WC gives In<sub>4</sub>Au<sub>3</sub> (Cmmm) a mean density of states in a window of roughly ±0.2 eV centred on E<sub>F</sub> of 0.366 states/eV per atom. WC gives bcc Au a mean density of states in a window of roughly ±0.2 eV centred on E<sub>F</sub> of 0.287 states/eV per atom and an average Fermi velocity of 13.79 10⁵ m/s. HISS predicts that Zn<sub>3</sub>Cu<sub>2</sub> (R-3m) has a mean density of states in a window of roughly ±0.2 eV centred on E<sub>F</sub> of 0.171 states/eV per atom. HISS gives V3IrGeSi3 (R3) a mean density of states in a window of roughly ±0.2 eV centred on E<sub>F</sub> of 0.169 states/eV per atom.